Formula; Symmetry; System; Theory; Remark; Result; measured
Ca3Ni2In3; P-62m; -; r2SCAN; -; cell volume per atom 24 Å³/atom; -
LaPd5; P6/mmm; (10-13) surface; r2SCAN; -; surface formation energy 1.6 J/m²; -
La₉Ni₂In₃; P3̄m1, #164; -; r2SCAN; -; calculated electronic band gap 0.0 eV; -
CuAlTeSe; I212121; -; r2SCAN; -; ε∞ (r2SCAN) 7.85; -
Heusler DyAg₂In; -; -; PBEsol; -; "modulus of rigidity 29 GPa; elastic modulus 80 GPa"; -
AgInMo2O8; C2; -; HSE06; -; "calculated smallest direct gap 1.28 eV; calculated energy gap including spin-orbit interaction 1.17 eV; mass per unit volume 5.55 g/cm3"; AgInMo2O8 (phase not stated): optical gap 2.25 eV (powder, nanostructure, hydrothermal nanosheets, UV-vis diffuse reflectance)
LiMn₂O₃; P1, #1; -; r2SCAN+U; -; "modulus of rigidity 67 GPa; elastic modulus 171 GPa"; -
Magnéli phase V₇O₁₃; -; -; r2SCAN; -; magnetic moment per atom 0.5 μ_B/atom; -
In₂Se₃ (indium sesquiselenide); P3̄m1, #164; -; r2SCAN+rVV10; -; "modulus of rigidity 18 GPa; elastic modulus 47 GPa"; -
Sm₁₆Zn₇GaSb₃₂; I4̄2m, #121; -; r2SCAN+rVV10; -; cell volume per atom 27 Å³/atom; -
Tl₂CuNbS₄; Fddd, #70; neutral vacancy on the S sublattice (VS); r2SCAN; -; total magnetic moment change ΔM upon vacancy formation 0.00 Bohr magnetons; -
Sr3Cu4Ge4; Immm; (013) surface; r2SCAN; -; surface formation energy 0.7 J/m²; -
Y₃InO(100) surface; Pm3̄m, #221; -; r2SCAN; on the Y2O side of (100), next to Y; "DFT-r2SCAN reaction barrier for H₂ dissociation from the adsorbed molecular precursor 0.33 eV; r²SCAN barrier height Eb for dissociative chemisorption of gaseous H₂ 0.007 eV; DFT-r2SCAN energy of side-by-side H₂ dissociation products -1.96 eV; H₂ dissociation TS energy (r2SCAN) 0.01 eV"; -
Ca2Pt7InAs3; I-4m2; -; r2SCAN; -; magnetic moment per atom 0.0 μ_B/atom; -
HoAl₃(111) surface; Pm3̄m, #221; -; r2SCAN; -; surface formation energy 1.4 J/m²; -
Tm2Si9B36C; Cm; -; r2SCAN; 4f moments left out; magnetic moment per atom 0.0 μ_B/atom; -